First-principles data

* (101)-oriented α-cristobalite SiO2 with a single-silanol surface concentration of 4.9 × 10¹⁴ cm⁻², surface O atom (bonded to H and Si, and to Al of the adsorbate; donating an H bond to O; 0.1 Å below the adsorbate-free surface's top heavy atom) beside the adsorbed product of the step O-SiMe3* + AlMe3 → O-AlMe2* + SiMe4 (earlier: SiMe3(NMe2) binds at O-H and loses NMe2 as HNMe2), surface concentration Γ = 0.61 nm⁻²: r2SCAN+rVV10 (remark: the product may have lower forms) bond length d(O-H) 0.98 Å, bond length d(O-Si) 1.68 Å, O–Al(ads) bond length 1.99 Å, H-bond distance between its own H and the accepting O atom 2.16 Å